DFT results

F-43m AlAs(110) on P-4m2 InGaAs2(112) [zincblende (110)]
functional: r2SCAN+rVV10 with HSE06 band edges
remark: not checked against measurements
valence offset (film less substrate): -0.80 eV
conduction offset (film less substrate): 0.62 eV

GaN(000-1) covered by Pd2Ga
functional: DFT-r2SCAN
interface energy: 1.68 J/m²